Q: What does r²SCAN+U give for CuFeIrO6 [P-31c]?
A: The E_f is -0.91 eV/atom.

Task: estimate the r²SCAN result for CsPdF6 [R-3m].
Answer: E_f -1.79 eV/atom

Task: estimate the r²SCAN+U result for RbVF4·2H2O [C2/c].
Answer: E_f -2.17 eV/atom

Q: What does r²SCAN give for Ti2Ni9Ge [P4/mmm]?
A: The E_f is -0.39 eV/atom.

Task: estimate the r²SCAN result for K2PbO3 (potassium plumbate) [Cmc21].
Answer: E_f -1.37 eV/atom

Task: estimate the r²SCAN+U+rVV10 result for TlAgMoCl6 [P21].
Answer: E_f -1.00 eV/atom

Q: What does r²SCAN+rVV10 give for K2NbI2Br4 [C2/m]?
A: The E_f is -1.34 eV/atom.

Q: What does r²SCAN give for Ba2PaOsO8 [P-1]?
A: The E_f is -2.62 eV/atom.

Q: What does r²SCAN give for Sr3Cu9Ga2 [Immm]?
A: The E_f is -0.11 eV/atom.

Q: What does r²SCAN give for Au3P (gold(I) phosphide) [Pmmn]?
A: The E_f is 0.18 eV/atom.

Q: What does r²SCAN give for LaMnC2 [Amm2]?
A: The E_f is -0.29 eV/atom.

Task: estimate the r²SCAN result for Ag2TeSeS2 [Cc].
Answer: E_f -0.09 eV/atom

Task: estimate the r²SCAN result for PdCu2Au [I4/mmm].
Answer: E_f -0.14 eV/atom

Q: What does r²SCAN+U give for Cu3Nb2O8 [P-1]?
A: The E_f is -1.92 eV/atom.

Task: estimate the r²SCAN result for AuInF6 [P41212].
Answer: E_f -1.98 eV/atom

Task: estimate the r²SCAN+rVV10 result for Nd7NiBr12 [R-3].
Answer: E_f -1.82 eV/atom

Task: estimate the r²SCAN+U result for FrNiAsO4 [R-3].
Answer: E_f -1.63 eV/atom

Q: What does r²SCAN+rVV10 give for TmScIn2Te4 [P2/m]?
A: The E_f is -1.04 eV/atom.

Task: estimate the r²SCAN+rVV10 result for Rb2NaLuI6 [Fm-3m].
Answer: E_f -1.57 eV/atom

Q: What does r²SCAN+rVV10 give for Na2Si2Se5 [Cmcm]?
A: The E_f is -0.85 eV/atom.

Task: estimate the r²SCAN result for YAu [Pnma].
Answer: E_f -0.95 eV/atom

Task: estimate the r²SCAN+U result for ZnCo(HPO3)2·5H2O [P-1].
Answer: E_f -1.39 eV/atom

Q: What does r²SCAN give for KTl(HF2)2 [I422]?
A: The E_f is -2.12 eV/atom.

Task: estimate the r²SCAN+rVV10 result for Bi4MnS7 [C2/m].
Answer: E_f -0.56 eV/atom

Task: estimate the r²SCAN result for Sr2RuIrSi2 [P-4m2].
Answer: E_f -0.75 eV/atom

Task: estimate the r²SCAN result for Th(AsO4)F [C2/m].
Answer: E_f -2.86 eV/atom

Q: What does r²SCAN+U give for Ac4NiGa3O12 [I4/mmm]?
A: The E_f is -2.89 eV/atom.

Q: What does r²SCAN+rVV10 give for C12H22O2 [P21]?
A: The E_f is -0.23 eV/atom.

Q: What does r²SCAN+rVV10 give for C14H12CuN8S2 [C2/c]?
A: The E_f is 0.05 eV/atom.

Q: What does r²SCAN give for Sr3Zn3Al [C2/m]?
A: The E_f is -0.23 eV/atom.

Task: estimate the r²SCAN+rVV10 result for C20H12N4S4 [P-1].
Answer: E_f 0.11 eV/atom

Q: What does r²SCAN give for Li3Cd2Cl7 [Cmc21]?
A: The E_f is -1.69 eV/atom.